First-principles data

* AlAsGaSb (space group P3m1): PET-OMAD-S (machine-learned potential) shear modulus (Hill average) 29.99 GPa, Young's modulus (Hill average) 76.23 GPa, elastic constant C11 97.52 GPa, elastic constant C12 38.37 GPa, elastic constant C13 27.88 GPa, elastic constant C33 116.1 GPa
* B5CHf2Zr4 (space group P3m1), -3% uniaxial strain along [0001]: PET-OMat-S (machine-learned potential) volume 14.1 Å³ per atom
* CaHfMoO6 (space group P312): GGA-PBE volume 13.6 Å³ per atom
* Ba2ClF2I (space group P4mm), +1% uniaxial strain along [110]: HSE06@PBE computed smallest direct gap 5.522 eV
* MnCoPd3Ni3 (space group P4mm), -2% uniaxial strain along [001]: PET-OMat-S (machine-learned potential) energy relative to the unstrained cell 1.739 meV/atom, uniaxial stress, positive in tension -2.053 GPa
* hexagonal-diamond germanium, started as lonsdaleite: WC (remark: doubtful: it includes the strain energy of another functional's geometry) energy relative to the P63/mmc structure 5.67 meV/atom
* Al5As2P3 (space group I-4m2), -2.25% biaxial strain in the (110) plane, other dimensions held: GGA-PBEsol (remark: without LO-TO splitting) highest zone-center phonon frequency 469 cm⁻¹
* CaH6Hf (space group R-3m), on the lattice of SrHfH6: GGA-PBE density of states within about 0.2 eV of the Fermi level 0.059 states/eV per atom
* Fe2Ni2Pt (space group Cm), +1.5% biaxial strain in the (001) plane: GGA-PBEsol lattice constant a 8.548 Å, lattice constant b 2.643 Å, lattice constant c 6.266 Å, density 11.79 g/cm³, mean distance to the nearest neighbour 2.477 Å, shortest distance from Ni to its first shell of neighbours 2.439 Å
* DyGa4Ni (space group Cmcm): GGA-PBE lattice constant a 4.108 Å, lattice constant b 15.29 Å, lattice constant c 6.583 Å
* scandium tantalate (space group P-4m2), at 2 GPa: GW (G0W0@PBE) computed smallest direct gap 4.283 eV
* Pb2NbSnO6 (space group Pmm2): GGA-PBE density 7.310 g/cm³, mean distance to the nearest neighbour 2.059 Å, lattice constant a 3.964 Å, lattice constant b 8.073 Å, lattice constant c 5.126 Å, mean distance from the Nb site to its 5 nearest neighbours 1.962 Å